First-principles data

Cs4Na2BiAs (P-6m2) / r²SCAN+SOC / VB spin splitting 0.00 meV / energy separation of the spin-split conduction bands 0.00 meV
AgAsO3 (C2/m, no. 12) / r²SCAN+SOC / VB spin splitting 0.00 meV / valence-band spin-splitting constant 0.00 eV Å / energy separation of the spin-split conduction bands 0.00 meV / spin-splitting strength α in the conduction band 0.00 eV Å
Cs4SnO4 (P21/c) / r²SCAN+SOC / VB spin splitting 0.00 meV / valence-band spin-splitting constant 0.00 eV Å / energy separation of the spin-split conduction bands 0.00 meV / spin-splitting strength α in the conduction band 0.00 eV Å
C11H7N (P21, no. 4) / r²SCAN+SOC / VB spin splitting 0.00 meV / energy separation of the spin-split conduction bands 0.00 meV
NaLi5Br6 (C2/m, no. 12) / r²SCAN+SOC / VB spin splitting 0.00 meV / valence-band spin-splitting constant 0.00 eV Å / energy separation of the spin-split conduction bands 0.00 meV / spin-splitting strength α in the conduction band 0.00 eV Å
Na2MgPt2O6 (C2/m, no. 12) / r²SCAN+SOC / VB spin splitting 0.00 meV / valence-band spin-splitting constant 0.00 eV Å / energy separation of the spin-split conduction bands 0.00 meV / spin-splitting strength α in the conduction band 0.00 eV Å
C16H16N4O4 (P-1) / r²SCAN+SOC / VB spin splitting 0.00 meV / valence-band spin-splitting constant 0.00 eV Å / energy separation of the spin-split conduction bands 0.00 meV / spin-splitting strength α in the conduction band 0.00 eV Å
C7H7BO3 (Cc) / r²SCAN+SOC / VB spin splitting 1 meV / energy separation of the spin-split conduction bands 0.00 meV
NaGa2I3 (I4/mmm, no. 139) / r²SCAN+SOC / VB spin splitting 0.00 meV / valence-band spin-splitting constant 0.00 eV Å / energy separation of the spin-split conduction bands 0.00 meV / spin-splitting strength α in the conduction band 0.00 eV Å
C10H6Br6HgN2 (C2/m, no. 12) / r²SCAN+SOC / VB spin splitting 0.00 meV / valence-band spin-splitting constant 0.00 eV Å / energy separation of the spin-split conduction bands 0.00 meV / spin-splitting strength α in the conduction band 0.00 eV Å
TlAg5F6 (C2/m) / r²SCAN+SOC / VB spin splitting 0.00 meV / valence-band spin-splitting constant 0.00 eV Å / energy separation of the spin-split conduction bands 0.00 meV / spin-splitting strength α in the conduction band 0.00 eV Å
Ra3SrSe4 (Cmmm, no. 65) / r²SCAN+SOC / VB spin splitting 0.00 meV / valence-band spin-splitting constant 0.00 eV Å / energy separation of the spin-split conduction bands 0.00 meV / spin-splitting strength α in the conduction band 0.00 eV Å
Al2SeO6 (Pnnm) / r²SCAN+SOC / VB spin splitting 0.00 meV / valence-band spin-splitting constant 0.00 eV Å / energy separation of the spin-split conduction bands 0.00 meV / spin-splitting strength α in the conduction band 0.00 eV Å
BiGaS3 (Ama2) / r²SCAN+SOC / VB spin splitting 15 meV / energy separation of the spin-split conduction bands 15 meV / spin-splitting strength α in the conduction band 0.44 eV Å
ordered CaI0.5Br1.5 (P-3m1, no. 164) / r²SCAN+SOC / VB spin splitting 0.00 meV / valence-band spin-splitting constant 0.00 eV Å / energy separation of the spin-split conduction bands 0.00 meV / spin-splitting strength α in the conduction band 0.00 eV Å
Ac2MgZrO6 (P21/c) / r²SCAN+SOC / VB spin splitting 0.00 meV / valence-band spin-splitting constant 0.00 eV Å / energy separation of the spin-split conduction bands 0.00 meV / spin-splitting strength α in the conduction band 0.00 eV Å